1. CaAs (P-62m, hexagonal), [0001] axis strained uniaxially by -1%: vdW-DF-C09 electronic density of states near the Fermi level (within about 0.4 eV) 0.111 states/eV per atom
2. InGa5N3As3 (Pmm2, orthorhombic): r2SCAN electronic density of states near the Fermi level (within about 0.4 eV) 0.037 states/eV per atom, isotropic shear modulus μ (Hill approximation) 58.86 GPa, isotropic Young's modulus in the Voigt–Reuss–Hill (VRH) scheme 148.4 GPa, ν (Hill average) 0.261, H_V (empirical estimate) 8.888 GPa, polycrystalline longitudinal elastic wave velocity v_l 5.561 km s⁻¹